Simulation summary

the elementary step CCHCHCHCCHCHC* → CHCHCHC* + CCHCHC* on Rh(111) at an N precoverage of 4.0 nm⁻² (slab cell with a surface area of 1.01 nm²) was studied in rev-vdW-DF2 (remark: the layer rearranges into a higher form than its reference, and a lower one may exist), where its transition-state C–C bond length for the bond being broken equals 2.16 angstrom, its absolute value of the transition-state imaginary frequency, frozen slab equals 179 cm-1, its Bader charge on the adsorbate in the transition state (net) equals -0.79 e and its ZPE(TS) − ZPE(reactant state) equals -0.09 eV.